BaSrMg4N4 (space group No. 164) / r2SCAN / density: 4.19 g/cm³ / energy above competing phases: 42 meV/atom / cohesive energy: 3.80 eV/atom
Cs6Cu12ScTi2Mo2ReTe8Se12S4 (space group No. 5) / r2SCAN / volume: 31.8 Å³ per atom
niobium monophosphide (space group No. 194) / r2SCAN / shear modulus: 105 GPa / Young's modulus: 265 GPa
vanadium metal (space group No. 229), treated as non-magnetic / r2SCAN / density: 6.38 g/cm³ / cohesive energy: 4.67 eV/atom / states at Fermi level: 1.67 per eV per atom [observed: V (Im-3m): cohesive energy = 5.2 eV per atom (298 K); V (bcc, Im-3m): density = 6.11 g/cm³]
Zn3BN3 (space group No. 176) / r2SCAN / density: 4.86 g/cm³ / cohesive energy: 3.94 eV/atom
CuMg(OH)4 (space group No. 15) / r²SCAN+U+rVV10 / largest atomic moment: 0.70 μB / magnetisation: 0.00 T / lead of parallel spins over the best other order: -5 meV per magnetic atom
Sr5Ru8O24(O2)2 (space group No. 2) / r2SCAN / bulk modulus: 82 GPa
Lu15W8TcO48 (space group No. 3) / r2SCAN / volume: 11.8 Å³ per atom
hafnium triselenide (space group No. 11) / rev-vdW-DF2 / energy of formation: -1.03 eV per atom
CoOsAl2 (space group Fm-3m) / r2SCAN / largest atomic moment: 0.67 μB / magnetisation: 0.00 T / size of the spin polarisation at Fermi level: 0.00 % / lead of parallel spins over the best other order: -12 meV per magnetic atom
langasite-type calcium tantalum gallium silicate / HSE06 (remark: without LO-TO splitting) / top optical phonon: 1007 cm⁻¹
AgRhTe4 (space group No. 63) / r²SCAN+rVV10 / density: 7.68 g/cm³ / energy above competing phases: 219 meV/atom / cohesive energy: 3.22 eV/atom / states at Fermi level: 0.54 per eV per atom
MoNiPd (space group Pmmn), (102) surface, no spin / r2SCAN / work function: 4.94 eV
KMg3Sn2Sb3O15 (space group No. 147) / HSE06 / theoretical least direct gap: 4.42 eV
Sr3Cd2As2Se2 (space group No. 166) / r²SCAN+rVV10 / density: 5.31 g/cm³ / energy above competing phases: 1 meV/atom / cohesive energy: 3.72 eV/atom
stannite Ag2CdGeSe4 (space group No. 121) / r²SCAN+rVV10 / volume: 26.0 Å³ per atom
GeW9O30 (space group No. 2) / r²SCAN+U (remark: the magnetic order is undecided) / net moment: 0.05 μB per atom
ZrGaAlGe (space group No. 119) / r2SCAN / volume: 17.1 Å³ per atom
HfTi2N3 (space group Pnma) / r2SCAN / volume: 10.3 Å³ per atom
(001) RuGaAl surface (space group No. 107) / r2SCAN / surface energy: 1.65 J/m²
RbB5C (space group No. 83) / r²SCAN+rVV10 / net moment: 0.00 μB per atom
titanium(IV) oxide (space group No. 60) / r2SCAN / theoretical band gap: 2.35 eV [observed: TiO2 (phase not stated): band gap = 3.05 eV (above 800 K)]
GaAl3N4 (space group No. 63) / a fit to the RPA's screening (on r²SCAN's bands) / inverse range of the screening: 1.37 Å⁻¹
RbNdF4 (space group No. 166), element: F, temperature: 800, vacancies: 0 / PET-OMat corrected by r²SCAN+U, by classical dynamics (remark: from a line fitted to a curved Arrhenius plot) / activation energy of F's diffusion in the perfect crystal, in dynamics under a potential corrected by DFT: 0.45 eV